Calculated properties

r²SCAN gives an isolated Cu impurity in orthorhombic ruthenium diboride a heat of solution of Cu on Ru's site of 1.85 eV, a heat of solution of Cu on Ru's site at saturation of 1.85 eV, a change of volume by one atom of Cu on Ru's site of -1.5 Å³ and a binding energy of Cu on Ru's site with a vacancy of 0.17 eV.